Calculated properties

the reaction CHNH2* → NH2* + CH* on Ru(0001)
functional: r2SCAN+rVV10//rev-vdW-DF2
remark: not checked against measurements
reaction energy (each species adsorbed separately): -0.88 eV

aqueous-phase oxidation of SiH$_2$(OH)-Si(OH)$_3$ (a model cluster for silicon) by HO$_2$⁻ at the Si-Si bond, 1 M etchant, +3 explicit H2O, multi-step oxidation
functional: PBE0-D3(BJ)/SMD//B3LYP-D4
remark: this method missed its lab check
Gibbs energy of the reactant complex relative to the separated reactants (25 °C): -24.5 kJ/mol
Gibbs energy of the first transition state relative to the separated reactants (Si-O forms and H transfer, 25 °C): 0.3 kJ/mol
Gibbs energy of the intermediate relative to the separated reactants (adduct, 25 °C): -13.1 kJ/mol
Gibbs energy of the second transition state relative to the separated reactants (Si-O forms, Si-Si breaks, O-O breaks and H transfer, 25 °C): 11.5 kJ/mol
Gibbs energy of the product complex relative to the separated reactants (25 °C): -582.2 kJ/mol

gas-phase OH elimination from HfF$_2$(OH)$_2$⁻ yielding HfF$_2$(OH)⁻
functional: ωB97M-V//ωB97X-D3(BJ)
remark: not checked against measurements; the ion is at best metastable; a dipole-bound anion wouldn't show in this basis
dissociation energy at 0 K: 4.52 eV

free-standing HfO$_2$ slab (parent phase: antipolar orthorhombic Pbca, orientation: (100), cation layers: 6), clean surfaces, biaxial strain ε = -3%, indices of the 10.0 × 5.2 × 5.0 Å bulk cell
functional: r2SCAN+rVV10
remark: not checked against measurements; it may have no barrier to the lower form; only metastable; the k-mesh can miss a band edge
ionisation energy (mean of both faces): 7.76 eV
electron affinity (mean of both faces): 3.58 eV
calculated band gap (counting any surface states): 4.2 eV

surface-bound P(CH$_3$)$_3$ on the Al-terminated (001) plane of theta-phase CuAl$_2$, A = 1.46 nm²
functional: r2SCAN+rVV10//rev-vdW-DF2
remark: not checked against measurements
mean adsorption energy per adsorbate (negative if bound) (0.7 per nm²): -1.32 eV
mean adsorption energy per adsorbate (negative if bound) (1.4 per nm²): -1.25 eV
mean adsorption energy per adsorbate (negative if bound) (2.1 per nm²): -1.19 eV
mean adsorption energy per adsorbate (negative if bound) (2.7 per nm²): -1.14 eV

single iridium atom on the (110) face of rhodium
functional: DFT (PBEsol)
remark: functionals disagree on its spin
energy change on exchange with a surface atom: -0.403 eV

gas-phase dissociative ionization e⁻ + CoCp(N2) → Co(N2)⁺ + Cp + 2 e⁻
functional: ωB97M-V//ωB97X-D3(BJ)
remark: not checked against measurements
thermochemical threshold energy at 0 K: 10.17 eV

neutral He atom interacting with a neutral W atom in vacuum, lowest-lying state found, measured from the free-atom dissociation limit
functional: scalar-relativistic MP2
remark: not checked against measurements; lacks spin-orbit coupling, which matters here
interaction energy (0.6 Å apart): 140.8 eV
interaction energy (0.7 Å apart): 83.36 eV
interaction energy (0.8 Å apart): 51.38 eV
interaction energy (0.9 Å apart): 32.47 eV
interaction energy (1 Å apart): 20.73 eV
interaction energy (1.1 Å apart): 13.17 eV

a-In–Ga–Zn–O with cation ratio In:Ga:Zn = 2:1:1, Zn atom (bonded to 4 O; 2.56 Å from the defect) at interstitial H (charge +1; as a hydroxyl; nearest metals Zn at 2.6 Å, In at 2.6 Å, In at 2.6 Å, Zn at 3.0 Å and Ga at 3.0 Å)
functional: LAK on r2SCAN geometries
remark: such values missed their lab check; a learned potential made the glass; the sign means little, as η is near 1
quadrupole coupling C_Q of ⁶⁷Zn: 30.8 MHz

amorphous In-Ga-Zn oxide (In:Ga:Zn = 1:3:6), Zn atom (bonded to 5 O; 3.70 Å from the defect) at interstitial H (charge -1; as a hydroxyl; nearest metals Zn at 2.4 Å, Zn at 2.4 Å, Zn at 2.6 Å, Zn at 2.7 Å and In at 2.7 Å)
functional: DFT (r2SCAN)
remark: not checked against measurements; a learned potential made the glass; it may ionize in a larger cell; metals trap two of the electrons, and in HSE06 such forms are almost never as stable as charge +1; without the cell's charged background, about 0.2 eV higher per unit of positive charge; with the core hole its sign may differ
initial-state Zn 1s binding-energy shift (relative to its element's mean in the defect-free film): -0.07 eV
initial-state Zn 1s binding-energy shift (relative to the same atom without the defect): 0.02 eV

neutral Cr atom interacting with a neutral Ta atom in vacuum, spin treatment: unrestricted, state: lowest found
functional: scalar-relativistic r2SCAN
expectation value of S² (1.3 Å apart): 0.75
expectation value of S² (1.4 Å apart): 0.75
expectation value of S² (1.5 Å apart): 0.76
expectation value of S² (1.6 Å apart): 0.96
expectation value of S² (1.8 Å apart): 1.62
expectation value of S² (2 Å apart): 2.47

TiN (Fm-3m), W migration by the vacancy mechanism, on Ti's site, paired with a vacancy of Ti
functional: RPBE on r2SCAN geometries
remark: the same calculation in r2SCAN missed its lab check
activation energy of diffusion at a fixed vacancy concentration: 3.85 eV

t-HfO$_2$:Y (P42/nmc) with 6.25% Y on the cation sublattice and 1.56% charge-compensating V_O on the O sublattice, film constrained in plane to the (001) net of the polar phase, biaxially strained by +2%, own lowest-energy orientation, alloy modeled by one Hf$_{30}$Y$_2$O$_{63}$ SQS
functional: DFT (r2SCAN)
remark: not checked against measurements; the tetragonal cell is distorted, and is tetragonal only on average
shortest edge of the pseudocubic cell: 5.092 Å
middle edge of the pseudocubic cell: 5.147 Å
longest edge of the pseudocubic cell: 5.366 Å

magnesium- and zirconium-codoped wurtzite GaN, with 25% and 25% of cation sites occupied, respectively, zero stress, one Ga$_{24}$Mg$_{12}$Zr$_{12}$N$_{48}$ special quasirandom structure (SQS)
functional: r2SCAN+rVV10
remark: this method missed its lab check
optical permittivity perpendicular to c: 5.82
optical permittivity along c: 6.00

the gas-phase dissociative ionization e⁻ + Fe(CO)3(NH3) → Fe(CO)3 + NH3⁺ + 2 e⁻
functional: PBE0-D3(BJ)//ωB97X-D3(BJ)
remark: not checked against measurements
thermochemical threshold energy at 0 K: 11.26 eV

CH$_3$CCH* on Mo(110)
functional: detailed balance with unit sticking on RPBE//rev-vdW-DF2
remark: the same calculation in rev-vdW-DF2 missed its lab check on binding energies
log10 of the desorption rate constant in s⁻¹ (200 °C): -14.9
log10 of the desorption rate constant in s⁻¹ (300 °C): -9.3
log10 of the desorption rate constant in s⁻¹ (400 °C): -5.3

Mn solute at the Cu Σ5(310)[001] STGB (fcc), substitutional at Cu site, 2.47 solute atoms/nm²
functional: PBEsol + Landauer transport
remark: the same calculation in r2SCAN missed its lab check on pure metals' clean boundaries; the functionals differ widely on the added resistance; what a magnetic solute adds depends strongly on the functional; may not be converged
specific resistance of one spin channel alone (spin up): 0.312 fΩ m²
specific resistance of one spin channel alone (spin down): 0.555 fΩ m²

antiperovskite Ti$_3$AlN, r2SCAN-relaxed structure
functional: hybrid DFT (HSE06)
remark: the lattice has imaginary phonons at 295 K in one or more functionals
ballistic conductance per area (across the (001) plane): 0.356 ×10¹⁵ S/m²
ballistic conductance per area (across the (110) plane): 0.346 ×10¹⁵ S/m²
ballistic conductance per area (across the (111) plane): 0.352 ×10¹⁵ S/m²

gaseous Ge(allyl)Me3, name: (allyl)trimethylgermane
functional: ωB97X-D3(BJ)
Hirshfeld charge on the Ge atom: 0.40 e
Hirshfeld charge on the allyl ligand: -0.11 e
Hirshfeld charge on each methyl ligand: -0.10 e

Si(100)-(2×1), with one NH2 and one H on each dimer, and every NH2 on the same side of the row, Cl atom (in Cl2MoO; bonded to Mo; one of 2 alike) of reacted MoO2Cl2 (split into Cl2MoO (on N) and O (on Si)), coverage 0.85 per nm²
functional: r2SCAN ΔSCF on r2SCAN+rVV10 geometries
remark: not checked against measurements; other products may be lower
core-level Cl 2p3/2 binding-energy shift (relative to Cl bonded to Mo in gaseous MoO2Cl2): -4.89 eV
initial-state part of the Cl 2p3/2 shift (relative to Cl bonded to Mo in gaseous MoO2Cl2): -3.29 eV
final-state (screening) part of the Cl 2p3/2 shift (relative to Cl bonded to Mo in gaseous MoO2Cl2): -1.60 eV

a shorted capacitor of polar (Pca21) Hf0.5Zr0.5O2 (111) between Pt(111) electrodes, 6 cation planes thick, ordered alloy, fcc Pt strained to fit the film, abrupt single-domain model, polarization counted from cubic fluorite, polarized from bottom to top, with one O vacancy just above cation plane 1 from the bottom (by its place in the cubic fluorite), on a site that is fourfold in the bulk, one per 45 Å², neutral cell, planes counted from the interface that the polarization points away from
functional: r2SCAN+rVV10
remark: not checked against measurements; an electrode reconstructed
out-of-plane polar cation-anion offset in cation plane 1: -0.20 Å
out-of-plane polar cation-anion offset in cation plane 2: 0.16 Å
out-of-plane polar cation-anion offset in cation plane 3: 0.16 Å
out-of-plane polar cation-anion offset in cation plane 4: 0.18 Å
out-of-plane polar cation-anion offset in cation plane 5: 0.17 Å
out-of-plane polar cation-anion offset in cation plane 6: 0.23 Å

gas-phase dissociative electron attachment e⁻ + InMe(NH3) → In(NH3) + CH3⁻
functional: B2GP-PLYP-D3(BJ)//ωB97X-D3(BJ)
remark: not checked against measurements
thermochemical threshold energy at 0 K: 2.27 eV

corundum (aluminum oxide), silicon dopant on an oxygen site, orientationally averaged, 1×10²⁰ cm⁻³ defects in the +4 charge state, Si displaced on relaxation into an interstitial–vacancy-like pair, without phonon–carrier scattering
functional: PBEsol (partly with r2SCAN force constants) + T-matrix and Boltzmann transport
remark: the same calculation in r2SCAN missed its lab check on dopants that give free carriers
lattice thermal conductivity at 300 K (with only the defect's mass change): 35.8 W/(m K)

otherwise hydrogen-covered silicon (001)-(2×1) surface, reaction SiCl4(g) → SiCl3* + Cl* (dissociative adsorption) at the two atoms of one dimer (bare Ge and bare Ge), surface supercell of 2.36 nm²
functional: HSE06-D3(BJ)//r2SCAN+rVV10 with a ωB97M-V cluster correction
remark: not checked against measurements
adsorption energy before reaction (negative if bound): -0.56 eV
reaction energy (from the separated reactants to the product): -1.98 eV

bilayer of WSSe (S-W-Se from the bottom) on MoSSe (Se-Mo-S from the bottom) with its upper layer shifted 5/6 of the cell's long diagonal from AbA AbA stacking, sites lettered from the bottom, anions in capitals, strained to a common lattice, AbA BcB is at 1/3
functional: r2SCAN+rVV10
remark: not checked against measurements
energy relative to AbA BcB stacking: 45.85 meV per unit cell
interlayer spacing between the facing atomic planes: 3.445 Å
electrostatic potential step (vacuum above minus below): 9.4 mV

GaF$_3$(01-12) carrying one additional GaF$_3$ formula unit, reaction Ga* + 3 F* + Sn(acac)2(g) → GaF2(acac)(g) + SnF(acac)(g) at the added Ga atom (originally bonded to 6 F), cell area 2.01 nm²
functional: ωB97M-V//r2SCAN+rVV10
remark: r2SCAN+rVV10 missed its lab check on which materials etch
overall reaction energy per atom removed: 1.54 eV

silicon nitride (Si$_3$N$_4$), lattice N atom given an initial recoil energy, β-phase Si$_3$N$_4$, primary knock-on atom off the C$_3$ axes, 3-fold coordinated by Si, 182-atom simulation cell at 0 K, launched roughly 3° off [0001], 34° from head-on with a bonded neighbour, aimed to miss the N atom 2.9 Å ahead by 0.1 Å
functional: r2SCAN molecular dynamics
greatest kinetic energy of any other atom (after a recoil of 27.1 eV): 4.7 eV
greatest kinetic energy of any other atom (after a recoil of 29.7 eV): 5.0 eV

amorphous Ga-Zn oxide (Ga:Zn = 1:5), O atom (bonded to 3 Zn; to 4 Zn without the defect; 2.72 Å from the defect) at an O vacancy holding two H (charge +2; as one H on metal and a hydroxyl; the missing O was bonded to 2 Ga and 1 Zn; nearest metals Ga at 1.4 Å, Zn at 1.9 Å, Ga at 2.3 Å, Zn at 3.6 Å and Zn at 3.6 Å)
functional: DFT (r2SCAN)
remark: not checked against measurements; a learned potential made the glass; includes a lasting rearrangement of the glass; without the cell's charged background, about 0.2 eV higher per unit of positive charge; with the core hole its sign may differ
initial-state O 1s binding-energy shift (relative to its element's mean in the defect-free film): -0.60 eV
initial-state O 1s binding-energy shift (relative to the same atom without the defect): -0.56 eV

amorphous Si4O5N2, reaction Si-O + H2O → Si-OH + H-O of one molecule with one Si-O bond, at one 1.62 Å bond picked as typical, with the attacked Si bonded to 4 O, and the leaving O to 2 Si at an angle of 128° to the bond
functional: r2SCAN+rVV10
remark: this method missed its lab check on reaction energies; a learned potential made the glass; other bonds change too
free energy of reaction (each gas at 1 bar, 25 °C): 1.07 eV
free energy of reaction (each gas at 1 bar, 400 °C): 1.70 eV
free energy of reaction (each gas at 1 bar, 900 °C): 2.50 eV

one K atom on defect-free freestanding single-layer 1T-HfS$_2$, at the first-order saddle point of the penetration path
functional: r2SCAN+rVV10
distance from the sheet's mid-plane: 0.51 Å
Bader charge of K: 0.73 e
shortest K-Hf distance: 2.69 Å
shortest K-S distance: 2.71 Å
deformation energy of the sheet: 4.82 eV

polar orthorhombic (Pca21) ZrO2 with S on 3.12% of the anion sites, Zr$_{32}$O$_{62}$S$_2$ periodic cell, no epitaxial constraint, relaxed lattice
functional: DFT (r2SCAN)
remark: not checked against measurements
Hill bulk modulus: 195 GPa
Hill shear modulus: 98 GPa

the reaction CH3CH(CH3)CH3* → CH3CH(CH2)CH3* + H* on Al-terminated Al3Ta(110)
functional: rev-vdW-DF2
remark: not checked against measurements
reaction energy (each species adsorbed separately): 0.60 eV